First-principles data

Q: What does DFT (r2SCAN) give for Fe₂As₃ (R3̄c, #167)?
A: The mean Bader charge (Fe) is 0.39 e and the mean Bader charge (As) is -0.26 e.

Q: What does r2SCAN+U give for Cu₃O₂H₂F₄ (P2₁/c, #14)?
A: The electrons per atom (filled shells, Cu 3d) is 9.1, the band centre from the valence band top (filled shells, Cu 3d) is -2.85 eV, the electrons per atom (filled shells, O 2p) is 5.1, the band centre from the valence band top (filled shells, O 2p) is -3.73 eV, the electrons per atom (filled shells, H 1s) is 0.3 and the band centre from the valence band top (filled shells, H 1s) is -6.38 eV.

Q: What does DFT (r2SCAN) give for Sn₂PtFeTa₂ (I4̄2d, #122)?
A: The shear modulus is 81.3 GPa, the Young's modulus is 212 GPa, the Poisson ratio is 0.31, the density is 12.5 g/cm³, the hydrostatic bulk modulus is 182 GPa and the universal anisotropy index is 0.01.

Q: What does DFT (r2SCAN) give for V4FeNi5 (P4/mmm)?
A: The bulk modulus is 217 GPa.